Calculated properties

Compound  Case  Method  Remark  In 3d core-level shift (CLS) from the mean In binding energy in the pristine film [eV]
melt-quenched amorphous InGaZnO4 (quench rate 3 K/ps)  In atom (neighbours O at 2.09, 2.11, 2.11, 2.16 and 2.39 Å; nearest metal Zn at 3.13 Å; 3.92 Å from the defect) at interstitial H (charge +1; as a hydroxyl; nearest metals Zn at 2.3 Å, Ga at 2.4 Å, Zn at 2.4 Å, In at 2.6 Å and Zn at 2.7 Å)  r²SCAN ΔSCF  not checked against measurements; a learned potential made the glass; without the cell's charged background, about 0.2 eV higher per unit of positive charge  0.35